First-principles data

HISS run on interstitial H in amorphous In-Si-Zn oxide (In:Si:Zn = 3:1:2) (remark: a learned potential made the glass; not checked against measurements) finished: standard deviation among samples of the +1/-1 charge-state transition level, taking the energetically most favourable site for each charge and only hydridic H at charge -1 = 0.16 eV
DD-PBE0 run on H interstitial in an amorphous Sn-Zn mixed oxide (Sn:Zn = 1:2 by moles of metal) (remark: a learned potential made the glass; not checked against measurements) finished: standard deviation among samples of the +1/-1 charge-state transition level, taking the energetically most favourable site for each charge and only hydridic H at charge -1 = 0.09 eV